1. CrNbN2 in P4/mmm: DFT-r2SCAN average DOS within approximately ±0.2 eV of the Fermi level 0.433 states/eV per atom, ⟨v$_F$⟩ 6.145 10⁵ m/s, degree of spin polarisation around E$_F$ 11.68 %, largest on-site spin moment 2.851 Bohr magnetons
2. Pt$_4$Ni$_2$Ge$_3$ in Amm2: DFT-r2SCAN average DOS within approximately ±0.2 eV of the Fermi level 0.278 states/eV per atom
3. HfTi$_2$V$_2$N$_5$ in R3m, under biaxial strain of +0.8% in the (0001) plane: DFT-PBE average DOS within approximately ±0.2 eV of the Fermi level 0.625 states/eV per atom, E$_{strained}$ − E$_{unstrained}$ 1.698 meV atom⁻¹, ⟨σ$_∥$⟩ (tension positive) 3.331 GPa
4. Cu$_2$NiAl in F-43m, pressurized to 10 GPa: LDA (VWN) average DOS within approximately ±0.2 eV of the Fermi level 0.385 states/eV per atom, ⟨v$_F$⟩ 8.389 10⁵ m/s
5. PtAgCuAl in Pmmm, at 9 GPa: WC average DOS within approximately ±0.2 eV of the Fermi level 0.365 states/eV per atom
6. GeSi$_2$C$_2$Sn in Imm2, under biaxial strain of +0.75% in the (010) plane: PBE+SOC average DOS within approximately ±0.2 eV of the Fermi level 0.258 states/eV per atom
7. MoN (molybdenum mononitride) in P6$_3$/mmc: DFT-PBEsol average DOS within approximately ±0.2 eV of the Fermi level 0.395 states/eV per atom
8. Mn$_2$Fe$_2$N in Cmmm, -1.5% [001] uniaxial strain: optB88-vdW average DOS within approximately ±0.2 eV of the Fermi level 1.249 states/eV per atom, degree of spin polarisation around E$_F$ 19.41 %, largest on-site spin moment 1.907 Bohr magnetons
9. ordered NbS$_{1.5}$Se$_{0.5}$ in P3m1: WC average DOS within approximately ±0.2 eV of the Fermi level 0.881 states/eV per atom
10. YRe$_2$SiC in Cmcm: DFT-r2SCAN average DOS within approximately ±0.2 eV of the Fermi level 0.425 states/eV per atom
11. NiCu5 in C2/m, +1% biaxial strain in the (001) plane: DFT-PBEsol average DOS within approximately ±0.2 eV of the Fermi level 0.420 states/eV per atom, E$_{strained}$ − E$_{unstrained}$ 1.363 meV atom⁻¹
12. LaSe (lanthanum monoselenide) in Fm-3m, lattice fixed to that of LaS: SCAN average DOS within approximately ±0.2 eV of the Fermi level 0.504 states/eV per atom, ⟨v$_F$⟩ 7.978 10⁵ m/s
13. CuSnO$_2$, 2D sheet, in-plane strain: -0.75%, biaxial: PW91 (remark: doubtful) average DOS within approximately ±0.2 eV of the Fermi level 0.225 states/eV per atom
14. TiNbRu$_2$ in Fm-3m, pressurized to 15 GPa: DFT-PBEsol (remark: doubtful) average DOS within approximately ±0.2 eV of the Fermi level 0.744 states/eV per atom
15. HfTiNbN$_3$ in I4mm, under biaxial strain of +1.5% in the (110) plane: DFT-PBEsol average DOS within approximately ±0.2 eV of the Fermi level 0.355 states/eV per atom, E$_{strained}$ − E$_{unstrained}$ 8.929 meV atom⁻¹, ⟨σ$_∥$⟩ (tension positive) 9.159 GPa
16. VReS2Te2 in P-6m2, hexagonal, +0.75% (0001) biaxial strain: PBE+D3(BJ) average DOS within approximately ±0.2 eV of the Fermi level 0.568 states/eV per atom, E$_{strained}$ − E$_{unstrained}$ 1.175 meV atom⁻¹, ⟨σ$_∥$⟩ (tension positive) 1.446 GPa
17. Nb$_2$CAs MAX phase, under biaxial strain of -0.75% in the (0001) plane: DFT-r2SCAN average DOS within approximately ±0.2 eV of the Fermi level 0.343 states/eV per atom, E$_{strained}$ − E$_{unstrained}$ 1.929 meV atom⁻¹, ⟨σ$_∥$⟩ (tension positive) -2.574 GPa
18. Au$_2$AgSn in P-6m2, under biaxial strain of +1.6% in the (0001) plane: BLYP average DOS within approximately ±0.2 eV of the Fermi level 0.506 states/eV per atom, ⟨v$_F$⟩ 7.127 10⁵ m/s, E$_{strained}$ − E$_{unstrained}$ 1.625 meV atom⁻¹, ⟨σ$_∥$⟩ (tension positive) 0.798 GPa
19. ZrS (zirconium monosulfide) in P-6m2, lattice fixed to that of TiS: AM05 average DOS within approximately ±0.2 eV of the Fermi level 0.179 states/eV per atom, ⟨v$_F$⟩ 2.910 10⁵ m/s
20. TaS$_2$ (tantalum disulfide), 2D sheet, in-plane strain: +1.6%, biaxial: DFT (LDA) average DOS within approximately ±0.2 eV of the Fermi level 0.716 states/eV per atom
21. Ta2GeO2, sheet: MS2 average DOS within approximately ±0.2 eV of the Fermi level 0.563 states/eV per atom
22. CuO (cupric oxide), 2D sheet: DFT-PBE average DOS within approximately ±0.2 eV of the Fermi level 0.580 states/eV per atom
23. ordered Ta$_{0.2}$Nb$_{0.8}$N in R-3m, pressurized to 8 GPa: r2SCAN+rVV10 average DOS within approximately ±0.2 eV of the Fermi level 0.456 states/eV per atom
24. Co$_2$Cu in P-3m1: DFT-PBE average DOS within approximately ±0.2 eV of the Fermi level 0.717 states/eV per atom, ⟨v$_F$⟩ 3.869 10⁵ m/s, degree of spin polarisation around E$_F$ -54.95 %, G$_H$ 81.92 GPa, VRH-averaged elastic modulus E 212.9 GPa, elastic stiffness c11 328.6 GPa